Calculated properties

## C4H14F2CoN2O6 (P21/c)
HSE06 results
formation energy per atom: -0.9 eV/atom

## BiTaO₄ (I4₁/amd, No. 141)
PET-MAD-S 1.6 (machine-learned potential) results
modulus of rigidity (Hill average): 37.04 GPa
Young's modulus (Voigt–Reuss–Hill average): 100.5 GPa
C11: 211.8 GPa
C12: 51.09 GPa
C13: 74.48 GPa
C33: 230.5 GPa

## PdNiSn₂ (P4mm, No. 99)
sX-LDA results
electronic DOS in a window of about ±0.2 eV centered on the Fermi energy: 0.278 states/eV per atom
Fermi-surface average of vF: 9.367 10⁵ m/s

## C₁₄H₃₀Cl₂N₄O₈ (P1, No. 1), at p = 2 GPa
r2SCAN+D3(BJ) results
remark: without LO-TO splitting
maximum zone-center phonon frequency (no LO-TO splitting): 3493 cm-1

## Zn₂STe (I4̄2d, No. 122)
MACE-MPA-0 (machine-learned potential) results
volume: 24 Å^3/atom

## Ge₂STe (R3m, No. 160)
HSE06@PBE results
theoretical E_gap: 0.5 eV

## Fe4PtPd3 (P4/mmm)
HSE06 results
theoretical E_gap: 0.0 eV

## Si₅Ge₃Sn₂ (Cm, No. 8)
mBJ results
theoretical direct gap Eg,dir: 0.824 eV

## Cd₆SSeTe₄ (P3m1, No. 156)
Stillinger-Weber (force field) results
C44: 21.48 GPa
Voigt-Reuss-Hill Poisson ratio ν_VRH: 0.286
speed of sound (longitudinal, polycrystalline): 3.691 km/s
speed of sound (shear waves, polycrystal): 2.021 km/s
θD from elastic constants: 213.0 K

## C26H26S2 (P-1), at 4 GPa
optB88-vdW results
theoretical direct gap Eg,dir: 2.171 eV

## Mg₅PdIn₂ (I4/mmm, No. 139), +0.5% equibiaxial strain in (001)
r²SCAN results
ε⊥ (normal to the (001) plane): -0.504 %

## Cr₃MnO₈ (Cm, No. 8)
r²SCAN results
density: 4.327 g/cm³
average nearest-neighbor distance: 1.817 Å
a: 11.83 Å
unit-cell edge length b: 3.742 Å
c: 6.168 Å
β angle of the conventional unit cell: 107.7 deg

## alpha-quartz GeO₂, uniaxial strain ε = -1% along [0001]
MGGAC results
remark: doubtful
harmonic average of the effective mass of holes over crystal directions: 4.000 m_e

## CrIr₃ (Pm3̄m, No. 221), uniaxial strain ∥ [111]: +1.5%, transverse dimensions constant
WC results
magnetization M: 0.3 μ_B/atom

## W3Au (Pm-3n), -1.6% uniaxial strain along [111]
HSE06 results
theoretical E_gap: 0.0 eV

## ZrNbC (P3̄m1, No. 164)
r²SCAN results
volume: 16 Å^3/atom

## TiSe₃ (Cmcm, No. 63)
HSE06+D3(BJ) results
remark: doubtful
theoretical E_gap: 0.4 eV

## BaFePtP₂ (F222, No. 22), uniaxial strain ∥ [110]: -4.5%, transverse dimensions constant
r²SCAN results
electronic DOS in a window of about ±0.4 eV centered on the Fermi energy: 0.567 states/eV per atom
largest on-site spin moment: 2.279 μ_B

## Pd₂Pt₇AuAg (Cm, No. 8)
r²SCAN results
volume: 16 Å^3/atom

## Sn₂GeZnSe₄ (Pm, No. 6)
r2SCAN+rVV10 results
formation energy per atom: -0.4 eV/atom

## Ca₄Ni₄Pb (C2/m, No. 12)
r²SCAN results
density: 5.149 g/cm³
average nearest-neighbor distance: 2.621 Å
a: 10.52 Å
unit-cell edge length b: 4.263 Å
c: 9.160 Å
β angle of the conventional unit cell: 108.9 deg

## Sn₃Ge₃Se₅Te (P4mm, No. 99)
r²SCAN results
a: 4.177 Å
c: 18.02 Å
density: 5.792 g/cm³
average nearest-neighbor distance: 2.716 Å

## Be₃Hg₃SeTe₅ (P3m1, No. 156), uniaxial strain ε = -1% along [0001]
MN12-SX results
theoretical direct gap Eg,dir: 0.482 eV

## YMn₂Ga₂ (P4/nmm, No. 129)
SevenNet-0 (machine-learned potential) results
modulus of rigidity (Hill average): 11.50 GPa
Young's modulus (Voigt–Reuss–Hill average): 31.95 GPa
C11: 55.92 GPa
C12: 45.64 GPa
C13: 43.88 GPa
C33: 52.72 GPa

## Nb₃Mo₂Ru (Cmmm, No. 65), -0.75% equibiaxial strain in (001)
r²SCAN results
volume: 16 Å^3/atom

## MgIn2SnO6 (P-3m1), on the lattice of MgGa2SnO6
rev-vdW-DF2 results
photon energy at which the absorption coefficient reaches 10 μm⁻¹: 2.685 eV
reflectance at 589 nm: 15.98 %
refractive index at a wavelength of 589 nm: 2.291
imaginary refractive index (589 nm): 0.277
refractive index at a wavelength of 193 nm: 1.961
imaginary refractive index (193 nm): 0.659

## HfSnSeTe₃ (Pm, No. 6)
rVV10 results
electronic DOS in a window of about ±0.2 eV centered on the Fermi energy: 0.380 states/eV per atom
modulus of rigidity (Hill average): 11.02 GPa
Young's modulus (Voigt–Reuss–Hill average): 28.96 GPa
Voigt-Reuss-Hill Poisson ratio ν_VRH: 0.314

## Cd₂SSe (P3m1, No. 156)
PBEsol results
bulk modulus B0: 56 GPa

## Ga₂B₂N₃As (P3m1, No. 156)
rev-vdW-DF2 results
volume: 13 Å^3/atom

## In7GaTe3Se5 (P3m1), -1.5% biaxial strain in the (0001) plane
rev-vdW-DF2 results
strain energy Es: 3.032 meV per atom
average of the two in-plane principal stresses (tension taken as positive): -1.008 GPa

## VPdS2 (P-6m2)
OFR2 results
volume: 16 Å^3/atom

## FeCoSi (P6₃/mmc, No. 194), lattice parameters set to FeCoGa values
PBEsol results
electronic DOS in a window of about ±0.2 eV centered on the Fermi energy: 1.108 states/eV per atom
spin polarization near EF: -47.12 %
largest on-site spin moment: 2.142 μ_B